Relaxed structures from a DFT study of a free-standing (111) film of 5 cation layers cut from polar orthorhombic (Pca21) HfO2; polar axis c, with 2 × (O replaced by NH) on each face per 45 Å² cell

They can include metastable forms, forms that only their symmetry keeps from distorting, and reference structures, such as a clean host or a free molecule. Many lattices were held, and may come from another functional. Learned potentials proposed many of the starting structures, and made any amorphous part.

A film (4 H, 20 Hf, 4 N and 36 O atoms), relaxed in r2SCAN+rVV10:
64
Lattice="7.1084 0 0 3.5377 6.319 0 0 0 29.9" pbc="T T F"
H 8.529 5.747 6.983
H 3.592 2.448 7.073
N 8.649 5.682 7.994
O 4.602 6.291 8.042
N 3.524 2.554 8.09
O 6.909 2.51 8.678
Hf 3.45 4.85 8.899
Hf 1.763 1.574 8.997
Hf 5.158 1.369 9.086
Hf 7.202 4.544 9.28
O 3.362 0.266 9.736
O 5.186 4.339 9.844
O 8.987 3.667 9.85
O 6.388 0.039 10.185
O 4.63 2.021 10.94
O 1.522 1.406 11.021
O 7.194 4.563 11.351
Hf 3.443 0.447 11.872
Hf 5.328 3.683 11.972
O 3.361 4.436 12.003
Hf 8.782 3.309 12.053
Hf 7.111 0.229 12.152
O 6.885 2.269 12.628
O 5.4 5.717 12.696
O 5.141 0.09 12.834
O 2.877 2 13.114
O 8.189 4.001 13.908
O 5.092 3.445 14.003
O 7.178 0.22 14.291
Hf 6.979 2.447 14.81
O 3.351 0.097 14.943
Hf 8.871 5.667 14.917
Hf 3.545 2.219 15.095
Hf 5.185 5.333 15.06
O 5.392 1.395 15.638
O 3.291 4.245 15.593
O 1.567 2.041 15.772
O 6.44 3.995 16.084
O 4.602 5.974 16.896
O 8.648 5.468 16.965
O 3.62 2.214 17.234
Hf 3.342 4.398 17.759
Hf 1.752 1.365 17.898
O 6.835 2.077 17.919
Hf 5.146 1.005 18.013
Hf 7.1 4.223 18.05
O 6.837 6.244 18.568
N 8.903 3.379 18.662
O 5.077 4.024 18.782
O 9.946 5.986 19.097
O 1.505 1.073 19.937
O 4.5 1.671 19.895
O 7.1 4.306 20.274
Hf 8.627 2.961 20.738
Hf 5.238 3.428 20.73
Hf 3.372 0.075 20.78
Hf 10.456 6.255 21.005
O 3.258 3.997 21.071
O 6.748 2.068 21.452
O 5.205 5.42 21.587
O 8.616 6.028 21.735
N 2.628 1.647 22.253
H 3.288 2.168 22.821
H 2.083 1.102 22.917

A film (4 H, 20 Hf, 4 N and 36 O atoms), relaxed in r2SCAN+rVV10:
64
Lattice="7.1084 0 0 3.5377 6.319 0 0 0 30" pbc="T T F"
H 0.954 0.111 7.005
H 8.492 5.821 7.057
N 4.733 6.221 7.977
N 8.644 5.721 8.061
O 3.544 2.515 8.36
O 6.879 2.526 8.722
Hf 3.426 4.855 9.008
Hf 5.145 1.395 9.145
Hf 1.809 1.611 9.093
Hf 7.134 4.582 9.304
O 3.363 0.286 9.842
O 8.924 3.698 9.868
O 5.148 4.368 9.951
O 6.437 0.069 10.235
O 4.683 2.009 11.047
O 1.53 1.443 11.096
O 7.175 4.57 11.404
Hf 3.448 0.467 11.963
Hf 5.326 3.692 12.047
O 3.35 4.449 12.048
Hf 8.764 3.344 12.123
Hf 7.112 0.25 12.224
O 6.892 2.282 12.719
O 5.391 5.738 12.769
O 5.149 0.08 12.905
O 2.878 2.03 13.186
O 8.187 4.018 13.985
O 5.089 3.468 14.082
O 7.175 0.233 14.368
Hf 6.978 2.463 14.889
O 3.35 0.115 15.004
Hf 8.871 5.683 14.996
Hf 5.184 5.352 15.134
Hf 3.542 2.239 15.168
O 5.389 1.413 15.711
O 3.287 4.263 15.674
O 1.567 2.056 15.847
O 6.443 4.017 16.159
O 8.646 5.489 17.045
O 4.604 5.992 16.972
O 3.619 2.232 17.31
Hf 3.341 4.417 17.837
Hf 1.751 1.384 17.974
O 6.834 2.096 17.992
Hf 5.144 1.026 18.091
Hf 7.099 4.243 18.126
O 6.836 6.263 18.648
N 8.901 3.398 18.738
O 5.077 4.041 18.857
O 9.946 6.006 19.174
O 1.503 1.092 20.014
O 4.499 1.691 19.973
O 7.099 4.325 20.35
Hf 8.626 2.981 20.814
Hf 5.237 3.448 20.806
Hf 3.371 0.094 20.859
O 3.258 4.016 21.145
Hf 10.456 6.274 21.082
O 6.747 2.088 21.528
O 5.204 5.439 21.665
O 8.616 6.046 21.812
N 2.627 1.667 22.33
H 3.287 2.188 22.898
H 2.081 1.123 22.995
